Crystal; Case; Theory; Remark; Indium-115 quadrupolar coupling C_Q [MHz]
non-crystalline InGaZnO4; "In atom (bonded to 6 O; to 5 O without the defect; 2.77 Å from the defect) at interstitial H (charge +1; as a hydroxyl; nearest metals Ga at 2.5 Å, In at 2.7 Å, In at 2.8 Å, Ga at 3.1 Å and In at 3.1 Å)"; LAK on r2SCAN geometries; "such values missed their lab check, which had only other elements; a learned potential made the glass; the sign means little, as η is near 1"; 318
amorphous In-Ga-Zn-O (In:Ga:Zn = 2:1:1); "In atom (bonded to 6 O; 3.72 Å from the defect) at an O vacancy holding one H (charge -1; as H on metal; the missing O was bonded to 2 In and 1 Ga; nearest metals Ga at 1.5 Å, In at 1.7 Å, In at 2.3 Å, Ga at 3.8 Å and In at 3.9 Å)"; HSE06 on r2SCAN geometries; "such values missed their lab check, which had only other elements; a learned potential made the glass; metals trap two of the electrons, and in HSE06 such forms are almost never as stable as charge +1"; 247
amorphous In-Ga-Zn-O (In:Ga:Zn = 3:1:1); "In atom (bonded to 5 O; 2.23 Å from the defect) at an O vacancy (charge +2; the missing O was bonded to 3 In; nearest metals In at 2.2 Å, In at 2.2 Å, In at 2.7 Å, In at 3.4 Å and In at 3.6 Å)"; LAK on r2SCAN geometries; "such values missed their lab check, which had only other elements; a learned potential made the glass; includes a lasting rearrangement of the glass; the sign means little, as η is near 1"; -239
a-InGaO (In:Ga = 1:2); "In atom (bonded to 6 O; 3.03 Å from the defect) at an O vacancy holding one H (charge -1; as H on metal; the missing O was bonded to 2 In and 1 Ga; nearest metals Ga at 1.5 Å, In at 2.0 Å, In at 2.4 Å, Ga at 3.0 Å and Ga at 3.4 Å)"; LAK on r2SCAN geometries; "such values missed their lab check, which had only other elements; a learned potential made the glass; metals trap two of the electrons, and in HSE06 such forms are almost never as stable as charge +1"; 152
amorphous In-Ga-Zn-O (In:Ga:Zn = 2:2:1); "In atom (bonded to 5 O; to 4 O without the defect; 2.96 Å from the defect) at interstitial H (charge -1; as a hydroxyl; nearest metals Zn at 2.6 Å, In at 2.7 Å, In at 2.8 Å, In at 3.0 Å and Ga at 3.2 Å)"; HSE06 on r2SCAN geometries; "such values missed their lab check, which had only other elements; a learned potential made the glass; metals trap two of the electrons, and in HSE06 such forms are almost never as stable as charge +1; includes a lasting rearrangement of the glass"; -161